First-principles data

Compound & Case & Functional & Remark & Result \\
\hline
Ti(NMe2)4 adsorbed on bare Ru(0001) & coverage 0.99 per nm², intact & rev-vdW-DF2 & - & shortest Ti_ads–Ru_surf bond distance 2.79 angstrom \\
w-aluminum nitride & arsenic at the aluminum position (AsAl), most stable geometry for each charge state & HSE06 & not checked against measurements & lowest eigenvalue of the elastic dipole tensor in charge state +2, with the Fermi level at the VBM (positive for lattice expansion) -6.1 eV; median eigenvalue of P$_{ij}$ for q = +2 and E$_F$ = E$_v$ (positive = lattice expansion) -6.1 eV; maximum eigenvalue of the elastic dipole tensor P$_{ij}$ for q = +2 and E$_F$ = E$_{VBM}$ (positive = expansive) 12.8 eV \\